compound, case, method, remark, stable charge state with the Fermi level at the VBM of orthorhombic Hf0.5Zr0.5O2 [e], stable charge q for EF at the CBM of orthorhombic Hf0.5Zr0.5O2 [e]
H atom in an interstitial position near the boundary between orthorhombic Hf0.5Zr0.5O2(100) and amorphous SiO2, "2.3 Å into the orthorhombic Hf0.5Zr0.5O2 from interface 1, bonded to 1 O at charge +1, bonded to 1 Si at charge -1", HISS, one site in one model; shallow levels aren't counted; its depth differs with its charge, 1, -1